DFT results

interstitial H near the Ge(001)/GeO2 interface, 7.7 Å into the Ge from interface 2, bonded to 2 Ge at charge +1, bonded to 1 Ge at charge -1 by hybrid DFT (HSE06) (remark: one site in one model; a metastable level; its depth differs with its charge; this method missed its lab check; includes rebonding) -> ε_vert(-1→0) − EV(Ge) -0.04 eV, ionic relaxation energy in charge state 0 after a vertical transition from charge state -1 0.26 eV, 1D configuration coordinate offset ΔQ, charge states 0/-1 8.8 amu^½ Å